DFT results

[r2SCAN] tetragonal (P42/nmc) Hf0.5Zr0.5O2 with Sr on 6.25% of the cation sites and compensating vacancies on 3.12% of the O sites, clamped to the polar phase's (001) plane at +2% biaxial strain, in its own lowest orientation, one quasi-random Hf15Zr15Sr2O62 cell (remark: the same calculation in r2SCAN+rVV10 missed its lab check; the tetragonal cell is distorted, and is tetragonal only on average): total energy relative to the ferroelectric orthorhombic (Pca2_1) film = -7.2 meV per formula unit
[r2SCAN] vacancy-compensated Y-doped ZrO2 in the antipolar Pbca structure, 12.5% Y on cation sites, 3.12% V_O on O sites, film constrained in plane to the (111) net of the polar phase, biaxially strained by 0%, own lowest-energy orientation, alloy modeled by one Zr28Y4O62 SQS (remark: not checked against measurements; a more distorted form of the stress-free polar phase is lower): total energy relative to the ferroelectric orthorhombic (Pca2_1) film = -16.7 meV per formula unit